## monoclinic gallium sesquioxide, N incorporated on the O sublattice (NO), 3-fold O site (2 tetrahedral Ga neighbors), q = 0, 1 unpaired e⁻, orientational average
r2SCAN + T-matrix and Boltzmann transport results
remark: this method missed its lab check; leaves out scattering by the defect's spin or reorientation
concentration of defects at which the phonon thermal conductivity at 300 K falls by 10%: 6.9e+20 cm^-3

## 4H-SiC [P63mc], Y on C's site, 4H polytype, quasi-cubic (k) C site, charge +3, Y relaxed off the site, like an interstitial beside a vacancy, no free-carrier scattering, averaged over directions
HSE06 (partly with r2SCAN force constants) + T-matrix and Boltzmann transport results
remark: the same calculation in r2SCAN missed its lab check on dopants that give free carriers; the defect's scattering is probably a little low; from a small supercell, whose images affect the defect strongly
concentration of defects at which the phonon thermal conductivity at 300 K falls by 10%: 1e+18 cm^-3
concentration of defects at which the phonon thermal conductivity at 300 K falls by 50%: 2.1e+19 cm^-3

## zinc-blende GaAs [F-43m], Fe on Ga's site, neutral, 5 unpaired electrons
PBEsol (partly with r2SCAN force constants) + T-matrix and Boltzmann transport results
remark: the same calculation in r2SCAN missed its lab check; leaves out scattering by the defect's spin or reorientation; the change in the bonds probably reaches beyond the atoms calculated
concentration of defects at which the phonon thermal conductivity at 300 K falls by 10%: 4.4e+19 cm^-3
concentration of defects at which the phonon thermal conductivity at 300 K falls by 50%: 6.5e+20 cm^-3

## C [Fd-3m], interstitial N, charge -1, no free-carrier scattering
PBEsol (partly with r2SCAN force constants) + T-matrix and Boltzmann transport results
remark: the same calculation in r2SCAN missed its lab check on dopants that give free carriers; from a small supercell, whose images affect the defect strongly
concentration of defects at which the phonon thermal conductivity at 300 K falls by 10%: 3.1e+18 cm^-3
concentration of defects at which the phonon thermal conductivity at 300 K falls by 50%: 4.7e+19 cm^-3

## zinc blende GeSi [F-43m, #216], Sb incorporated on the Ge sublattice (SbGe), ordered cell, defect charge +1, scattering by free carriers not included
PBEsol (partly with r2SCAN force constants) + T-matrix and Boltzmann transport results
remark: the same calculation in r2SCAN missed its lab check on dopants that give free carriers; the real, disordered material conducts heat much less well
concentration of defects at which the phonon thermal conductivity at 300 K falls by 10%: 1.3e+19 cm^-3
concentration of defects at which the phonon thermal conductivity at 300 K falls by 50%: 2.1e+20 cm^-3

## bixbyite diindium trioxide, Al incorporated on the In sublattice (AlIn), In(S6) site, q = 0
r2SCAN + T-matrix and Boltzmann transport results
remark: this method missed its lab check
concentration of defects at which the phonon thermal conductivity at 300 K falls by 10%: 1.9e+20 cm^-3

## cubic boron monoarsenide [F-43m, #216], Mo incorporated on the B sublattice (MoB), net charge: +1, unpaired electrons: 2, free-carrier scattering omitted
PBEsol (partly with r2SCAN force constants) + T-matrix and Boltzmann transport results
remark: the same calculation in r2SCAN missed its lab check on dopants that give free carriers; leaves out scattering by the defect's spin or reorientation; from a small supercell, whose images affect the defect strongly
concentration of defects at which the phonon thermal conductivity at 300 K falls by 10%: 4.6e+17 cm^-3
concentration of defects at which the phonon thermal conductivity at 300 K falls by 50%: 4.9e+18 cm^-3

## α-Al2O3 [R-3c], In on Al's site, neutral, averaged over directions
r2SCAN + T-matrix and Boltzmann transport results
remark: this method missed its lab check
concentration of defects at which the phonon thermal conductivity at 300 K falls by 10%: 2.2e+19 cm^-3
concentration of defects at which the phonon thermal conductivity at 300 K falls by 50%: 4.3e+20 cm^-3

## wurtzite gallium mononitride [P6_3mc, #186], Sb incorporated on the Ga sublattice (SbGa), direction-averaged value for charge-neutral defects
HSE06 (partly with r2SCAN force constants) + T-matrix and Boltzmann transport results
remark: the same calculation in r2SCAN missed its lab check
concentration of defects at which the phonon thermal conductivity at 300 K falls by 10%: 3e+18 cm^-3
concentration of defects at which the phonon thermal conductivity at 300 K falls by 50%: 5.1e+19 cm^-3

## zinc-blende GaP [F-43m], vacancy on P's site, charge +3, no free-carrier scattering
HSE06 (partly with r2SCAN force constants) + T-matrix and Boltzmann transport results
remark: the same calculation in r2SCAN missed its lab check on dopants that give free carriers; the defect's scattering is probably a little low; a lower structure may have been missed; this charge state may not be the stable one
concentration of defects at which the phonon thermal conductivity at 300 K falls by 10%: 1.1e+18 cm^-3
concentration of defects at which the phonon thermal conductivity at 300 K falls by 50%: 1.6e+19 cm^-3

## IGZO [R3m, #160], Fe incorporated on the Zn sublattice (FeZn), ordered host, defect charge +2, spin moment 4 μB per defect, carrier scattering of phonons omitted, direction-averaged
HSE06 (partly with r2SCAN force constants) + T-matrix and Boltzmann transport results
remark: the same calculation in r2SCAN missed its lab check on dopants that give free carriers; the defect's scattering is probably a little low; leaves out scattering by the defect's spin or reorientation; the real, disordered material conducts heat much less well
concentration of defects at which the phonon thermal conductivity at 300 K falls by 10%: 4.2e+19 cm^-3
concentration of defects at which the phonon thermal conductivity at 300 K falls by 50%: 8.6e+20 cm^-3

## wurtzite beryllium monoxide [P6_3mc, #186], H incorporated on the O sublattice (HO), charge state -1, off-site H (interstitial–vacancy-like), free-carrier scattering neglected, directionally averaged
r2SCAN + T-matrix and Boltzmann transport results
remark: this method missed its lab check on dopants that give free carriers; the defect's scattering is probably a little low
concentration of defects at which the phonon thermal conductivity at 300 K falls by 10%: 6.4e+18 cm^-3
concentration of defects at which the phonon thermal conductivity at 300 K falls by 50%: 7.2e+19 cm^-3

## beta-trisilicon tetranitride, N vacancy, +1 charged defects on the threefold-axis N site (2c), phonon scattering by free carriers not included, mean over crystal directions
r2SCAN + T-matrix and Boltzmann transport results
remark: this method missed its lab check on dopants that give free carriers; the defect's scattering is probably a little low; this method makes the pure crystal's conductivity far too high; a defect's relative effect may be much too large; a lower structure may have been missed; this charge state may not be the stable one
concentration of defects at which the phonon thermal conductivity at 300 K falls by 10%: 6.5e+18 cm^-3
concentration of defects at which the phonon thermal conductivity at 300 K falls by 50%: 1.1e+20 cm^-3

## zinc blende aluminum monophosphide, Sb incorporated on the Al sublattice (SbAl), charge state +2, free-carrier scattering neglected
r2SCAN + T-matrix and Boltzmann transport results
remark: this method missed its lab check on dopants that give free carriers; the defect's scattering is probably a little low
concentration of defects at which the phonon thermal conductivity at 300 K falls by 10%: 3.4e+18 cm^-3
concentration of defects at which the phonon thermal conductivity at 300 K falls by 50%: 5.8e+19 cm^-3

## zinc blende aluminium arsenide [F-43m, #216], Li incorporated on the Al sublattice (LiAl), charge state -2, free-carrier scattering neglected
r2SCAN + T-matrix and Boltzmann transport results
remark: this method missed its lab check on dopants that give free carriers; the defect's scattering is probably a little low; the change in the bonds probably reaches beyond the atoms calculated
concentration of defects at which the phonon thermal conductivity at 300 K falls by 10%: 4e+18 cm^-3
concentration of defects at which the phonon thermal conductivity at 300 K falls by 50%: 5.3e+19 cm^-3

## diamond-cubic germanium [Fd-3m, #227], substitutional S (SGe), electrically neutral
PBEsol (partly with r2SCAN force constants) + T-matrix and Boltzmann transport results
remark: the same calculation in r2SCAN missed its lab check; rough, as its electronic state depends on the k-points; the host's gap nearly or wholly closes in this functional; the force constants are rough
concentration of defects at which the phonon thermal conductivity at 300 K falls by 10%: 1.1e+19 cm^-3
concentration of defects at which the phonon thermal conductivity at 300 K falls by 50%: 1.8e+20 cm^-3

## MgO [Fm-3m], Gd on Mg's site, charge +1, no free-carrier scattering
HSE06 (partly with r2SCAN force constants) + T-matrix and Boltzmann transport results
remark: the same calculation in r2SCAN missed its lab check on dopants that give free carriers; the defect's scattering is probably a little low
concentration of defects at which the phonon thermal conductivity at 300 K falls by 10%: 1.6e+19 cm^-3
concentration of defects at which the phonon thermal conductivity at 300 K falls by 50%: 2.3e+20 cm^-3

## indium(III) phosphide, Er-on-In substitution, charge-neutral
HSE06 (partly with r2SCAN force constants) + T-matrix and Boltzmann transport results
remark: the same calculation in r2SCAN missed its lab check
concentration of defects at which the phonon thermal conductivity at 300 K falls by 10%: 1.8e+18 cm^-3
concentration of defects at which the phonon thermal conductivity at 300 K falls by 50%: 4.2e+19 cm^-3

## diamond cubic Si [Fd-3m], Ir on Si's site, neutral, 1 unpaired electron
HSE06 (partly with r2SCAN force constants) + T-matrix and Boltzmann transport results
remark: the same calculation in r2SCAN missed its lab check; leaves out scattering by the defect's spin or reorientation; rough, as its electronic state depends on the k-points
concentration of defects at which the phonon thermal conductivity at 300 K falls by 10%: 5.8e+17 cm^-3
concentration of defects at which the phonon thermal conductivity at 300 K falls by 50%: 1.9e+19 cm^-3

## BN [F-43m], vacancy on N's site, charge +1, no free-carrier scattering
r2SCAN + T-matrix and Boltzmann transport results
remark: this method missed its lab check on dopants that give free carriers; the defect's scattering is probably a little low; a lower structure may have been missed; this charge state may not be the stable one
concentration of defects at which the phonon thermal conductivity at 300 K falls by 10%: 6e+18 cm^-3
concentration of defects at which the phonon thermal conductivity at 300 K falls by 50%: 9.4e+19 cm^-3

## wurtzite aluminium nitride, Sb incorporated on the Al sublattice (SbAl), charge state -2, free-carrier scattering neglected, directionally averaged
r2SCAN + T-matrix and Boltzmann transport results
remark: this method missed its lab check on dopants that give free carriers; the defect's scattering is probably a little low
concentration of defects at which the phonon thermal conductivity at 300 K falls by 10%: 1.3e+18 cm^-3
concentration of defects at which the phonon thermal conductivity at 300 K falls by 50%: 2e+19 cm^-3

## B4 zinc monoxide, As incorporated on the Zn sublattice (AsZn), charge state +1, free-carrier scattering neglected, directionally averaged
r2SCAN + T-matrix and Boltzmann transport results
remark: this method missed its lab check on dopants that give free carriers; the defect's scattering is probably a little low
concentration of defects at which the phonon thermal conductivity at 300 K falls by 10%: 7.7e+18 cm^-3
concentration of defects at which the phonon thermal conductivity at 300 K falls by 50%: 1.1e+20 cm^-3

## wurtzite InN [P63mc], Ga on In's site, neutral, averaged over directions
r2SCAN + T-matrix and Boltzmann transport results
remark: this method missed its lab check
concentration of defects at which the phonon thermal conductivity at 300 K falls by 10%: 1.1e+19 cm^-3
concentration of defects at which the phonon thermal conductivity at 300 K falls by 50%: 2.5e+20 cm^-3